Calculations on LiCaF3 (space group Pm-3m) with GW (G₀W₀@PBE) yield a computed band gap of 10.69 eV.

With DFT (PBEsol), we obtain for half-Heusler ZrCoBi a computed band gap of 1.00 eV.

With PBE+D3(BJ), we obtain for moissanite-6H (SiC) (uniaxial strain ε = -1.5% along [0001]) a computed band gap of 1.94 eV. As measured, unstrained SiC (6H, P63mc) has a band gap of 3.03 eV (0 K, indirect).

With GW (G₀W₀@PBE), we obtain for sphalerite (ZnS) a computed band gap of 3.36 eV. As measured, it has a band gap of 3.6 eV (sphalerite, at Γ).

Calculations on body-centered cubic V (at a pressure of 12 GPa) with DFT (r2SCAN) yield a computed band gap of 0.00 eV. As measured, V (Im-3m) at ambient pressure has a band gap of 0 eV (a metal, no gap).

Calculations on ScAlN2 (space group P4/mmm) (+3.6% uniaxial strain along [110]) with B3LYP yield a computed band gap of 2.31 eV.

Calculations on NbCu2Al (space group Fm-3m) with DFT (LDA) yield a computed band gap of 0.00 eV.

With DFT (r2SCAN), we obtain for D022 VAl3 (space group I4/mmm) (-2.4% uniaxial strain along [110]) a computed band gap of 0.00 eV.